| Compound | Space group | System | Functional | Result | measured |
|---|---|---|---|---|---|
| ScIn4GaN6 | C2/m | biaxial ε∥ = -2.4%, (001) plane | GGA-PBEsol | lattice parameter a 16.31 angstrom; b 3.144 angstrom; c-axis lattice parameter 5.695 angstrom; crystal density 7.876 g/cc; mean nearest-neighbour distance 2.196 angstrom; distance from indium to the closest atom in its first coordination shell 2.236 angstrom | - |
| Mn3NiCu2Al6 | P2/m | at 4.5 GPa | GGA-PBE | lattice parameter a 7.076 angstrom; b 2.777 angstrom; c-axis lattice parameter 8.346 angstrom; crystal density 5.643 g/cc; mean nearest-neighbour distance 2.529 angstrom | - |
| 2H delafossite CuInO2 | - | biaxial ε∥ = +3.6%, (0001) plane | GGA-PBE | lattice parameter a 3.481 angstrom; c-axis lattice parameter 11.39 angstrom; crystal density 5.846 g/cc; mean nearest-neighbour distance 1.941 angstrom; distance from copper to the closest atom in its first coordination shell 1.838 angstrom; distance from Cu to its farthest first-shell neighbor 1.838 angstrom | - |
| Pb4SiC3 | P3m1 | - | rev-vdW-DF2 | lattice parameter a 3.726 angstrom; c-axis lattice parameter 14.07 angstrom; crystal density 8.764 g/cc; mean nearest-neighbour distance 2.277 angstrom; distance from carbon to the closest atom in its first coordination shell 1.753 angstrom; distance from C to its farthest first-shell neighbor 2.615 angstrom | - |
| Ni8SiGe3 | P-6m2 | - | GGA-PBE | lattice parameter a 4.001 angstrom; c-axis lattice parameter 10.15 angstrom; crystal density 8.442 g/cc; mean nearest-neighbour distance 2.377 angstrom; distance from nickel to the closest atom in its first coordination shell 2.310 angstrom; distance from Ni to its farthest first-shell neighbor 2.680 angstrom | - |
| ScAlO3 | R-3c | - | GGA-PBEsol | lattice parameter a 5.119 angstrom; c-axis lattice parameter 12.43 angstrom; crystal density 4.236 g/cc; mean nearest-neighbour distance 1.911 angstrom; distance from scandium to the closest atom in its first coordination shell 2.022 angstrom; distance from Sc to its farthest first-shell neighbor 2.022 angstrom | ScAlO3 (perovskite, Pnma): density 4.28 g/cm³ |
| Co2Ni2SiGe | P3m1 | - | GGA-PBEsol | lattice parameter a 3.900 angstrom; c-axis lattice parameter 4.937 angstrom; crystal density 8.577 g/cc; mean nearest-neighbour distance 2.316 angstrom | - |
| Sr7NiPt2O12 | R32 | - | PBE+U | lattice parameter a 9.785 angstrom; c-axis lattice parameter 11.68 angstrom | - |
| Ag2In | P63/mmc | - | GGA-PBEsol | lattice parameter a 4.721 angstrom; c-axis lattice parameter 5.733 angstrom; crystal density 9.922 g/cc; mean nearest-neighbour distance 2.772 angstrom | - |
| NiAgCuAl | F-43m | - | GGA-PBE | lattice parameter a 6.026 angstrom; crystal density 7.804 g/cc; mean nearest-neighbour distance 2.609 angstrom | - |
| Sn2Ge5Si | P3m1 | -2.4% biaxial strain in the (0001) plane | GGA-PBEsol | lattice parameter a 4.042 angstrom; c-axis lattice parameter 13.78 angstrom; crystal density 5.352 g/cc; mean nearest-neighbour distance 2.471 angstrom; distance from germanium to the closest atom in its first coordination shell 2.413 angstrom; distance from Ge to its farthest first-shell neighbor 2.641 angstrom | - |
| Fe6Sn4C | P63/mmc | - | GGA-PBE | lattice parameter a 5.339 angstrom; c-axis lattice parameter 13.32 angstrom | - |
| MnFe2Co | C2/m | uniaxially strained by -1.2% along [100] | GGA-PBE | lattice parameter a 8.422 angstrom; b 4.014 angstrom; c-axis lattice parameter 5.687 angstrom; crystal density 8.256 g/cc; mean nearest-neighbour distance 2.432 angstrom; distance from manganese to the closest atom in its first coordination shell 2.427 angstrom | - |
| Ti10CoHg6 | P-31m | - | GGA-PBE | lattice parameter a 8.286 angstrom; c-axis lattice parameter 5.221 angstrom | - |
| LiFeS2O8 | C2/m | at 6 GPa | GGA-PBEsol | lattice parameter a 7.655 angstrom; b 5.156 angstrom; c-axis lattice parameter 6.079 angstrom; crystal density 3.528 g/cc; mean nearest-neighbour distance 1.550 angstrom; distance from sulfur to the closest atom in its first coordination shell 1.433 angstrom | - |
| Hf2TiSe6 | - | ultrathin sheet, uniaxially strained by +2% along a shortest lattice vector | r²SCAN | lattice parameter a 3.782 angstrom; b 19.16 angstrom; mean nearest-neighbour distance 2.615 angstrom; distance between the outermost atomic planes 3.123 angstrom; distance from hafnium to the closest atom in its first coordination shell 2.636 angstrom; distance from Hf to its farthest first-shell neighbor 2.679 angstrom | - |
| CoB2GeO6 | R-3 | - | PBE+U | lattice parameter a 4.634 angstrom; c-axis lattice parameter 14.58 angstrom | - |
| Pb3ZrTi2O9 | Cmmm | - | r²SCAN | lattice parameter a 5.678 angstrom; b 17.01 angstrom; c-axis lattice parameter 4.032 angstrom; crystal density 8.123 g/cc; mean nearest-neighbour distance 2.090 angstrom | - |
| CsRbFe4As4 | C2/m | treated as non-magnetic | GGA-PBEsol | lattice parameter a 15.16 angstrom; b 3.732 angstrom; c-axis lattice parameter 7.459 angstrom; crystal density 6.019 g/cc; mean nearest-neighbour distance 2.539 angstrom | - |
| HgF | I4/mmm | - | r2SCAN+D3(BJ) | lattice parameter a 3.610 angstrom; c-axis lattice parameter 11.07 angstrom; crystal density 10.11 g/cc; mean nearest-neighbour distance 2.178 angstrom; shortest distance between mercury and a neighbouring atom 2.178 angstrom | a = 3.673, c = 10.884 Å, density 8.73 g/cm³ (given as specific gravity) |
| Sc2InN3 | Immm | +1.2% biaxial strain in the (001) plane | GGA-PBEsol | lattice parameter a 3.259 angstrom; b 4.594 angstrom; c-axis lattice parameter 9.516 angstrom; crystal density 5.753 g/cc; mean nearest-neighbour distance 2.236 angstrom; distance from nitrogen to the closest atom in its first coordination shell 2.211 angstrom | - |
| GeSc2Se2Te2 | Imm2 | - | GGA-PBEsol | lattice parameter a 5.595 angstrom; b 5.690 angstrom; c-axis lattice parameter 11.12 angstrom; crystal density 5.399 g/cc; mean nearest-neighbour distance 2.694 angstrom; distance from scandium to the closest atom in its first coordination shell 2.606 angstrom | - |
| Nb3P | I-42m | pressurized to 20 GPa | GGA-PBEsol | lattice parameter a 9.888 angstrom; c-axis lattice parameter 4.850 angstrom; crystal density 8.676 g/cc; mean nearest-neighbour distance 2.499 angstrom; distance from phosphorus to the closest atom in its first coordination shell 2.493 angstrom; distance from P to its farthest first-shell neighbor 2.515 angstrom | Nb3P (P42/n) at ambient pressure: density 7.875 g/cm³ (X-ray) |
| WMo2S6 | P3m1 | uniaxially strained by +2% along [11-20] | PBE+D3(BJ) | lattice parameter a 3.158 angstrom; c-axis lattice parameter 17.94 angstrom; crystal density 6.015 g/cc; mean nearest-neighbour distance 2.396 angstrom; distance from tungsten to the closest atom in its first coordination shell 2.401 angstrom; distance from W to its farthest first-shell neighbor 2.418 angstrom | - |
| NiCl2 | - | ultrathin sheet | GGA-PBEsol | lattice parameter a 3.416 angstrom; mean nearest-neighbour distance 2.355 angstrom; distance between the outermost atomic planes 2.574 angstrom | - |
| Ag2CuSn | P3m1 | pressurized to 20 GPa | r²SCAN | lattice parameter a 2.896 angstrom; c-axis lattice parameter 8.554 angstrom; crystal density 10.64 g/cc; mean nearest-neighbour distance 2.637 angstrom; distance from tin to the closest atom in its first coordination shell 2.637 angstrom; distance from Sn to its farthest first-shell neighbor 2.896 angstrom | - |
| Cd4SSe2Te | Pm | uniaxially strained by +0.75% along [010] | GGA-PBE | lattice parameter a 7.191 angstrom; b 4.447 angstrom; c-axis lattice parameter 7.612 angstrom; crystal density 5.234 g/cc; mean nearest-neighbour distance 2.650 angstrom; distance from tellurium to the closest atom in its first coordination shell 2.804 angstrom | - |
| SnGeSi | Imm2 | biaxial ε∥ = -1.6%, (100) plane | r²SCAN | lattice parameter a 4.162 angstrom; b 12.31 angstrom; c-axis lattice parameter 5.801 angstrom; crystal density 4.904 g/cc; mean nearest-neighbour distance 2.451 angstrom; distance from tin to the closest atom in its first coordination shell 2.565 angstrom | - |
| Sn2Si3CGe4 | Imm2 | - | r²SCAN | lattice parameter a 3.879 angstrom; b 3.938 angstrom; c-axis lattice parameter 27.99 angstrom; crystal density 4.848 g/cc; mean nearest-neighbour distance 2.361 angstrom | - |
| NbWMo2Se8 | Imm2 | biaxial ε∥ = +1.5%, (010) plane | PBE+D3(BJ) | lattice parameter a 3.367 angstrom; b 25.08 angstrom; c-axis lattice parameter 5.831 angstrom; crystal density 7.420 g/cc; mean nearest-neighbour distance 2.547 angstrom; distance from selenium to the closest atom in its first coordination shell 2.539 angstrom | - |
| Ti2VPtSi4 | Pm | pressurized to 4 GPa | GGA-PBEsol | lattice parameter a 4.662 angstrom; b 3.623 angstrom; c-axis lattice parameter 6.681 angstrom; crystal density 6.762 g/cc; mean nearest-neighbour distance 2.438 angstrom | - |
| chalcopyrite CuAlSe2 | I-42d | - | GGA-PBE | lattice parameter a 5.652 angstrom; c-axis lattice parameter 11.16 angstrom; crystal density 4.631 g/cc; mean nearest-neighbour distance 2.434 angstrom | a = 5.617, c = 10.92 Å (chalcopyrite, 298 K), density 4.7 g/cm³ (chalcopyrite) |